| Compound | System | Functional | Remark | Initial-state O 1s binding-energy shift from the perfect crystal (one atom 2.5 Å from the defect's centre, the higher in value of 2 sorts there) [eV] | Initial-state O 1s binding-energy shift from the perfect crystal (one atom 3.1 Å from the defect's centre) [eV] | Initial-state O 1s binding-energy shift from the perfect crystal (one atom 3.9 Å from the defect's centre) [eV] | Initial-state O 1s binding-energy shift from the perfect crystal (one atom 4.0 Å from the defect's centre) [eV] | Initial-state O 1s binding-energy shift from the perfect crystal (one atom 4.6 Å from the defect's centre) [eV] |
|---|---|---|---|---|---|---|---|---|
| monoclinic HfO2 | complex of Si incorporated on the Hf sublattice and an interstitial Cu atom, net charge -1 e | r2SCAN meta-GGA | such values missed their lab check | 0.33 | 0.06 | -0.22 | -0.52 | -0.38 |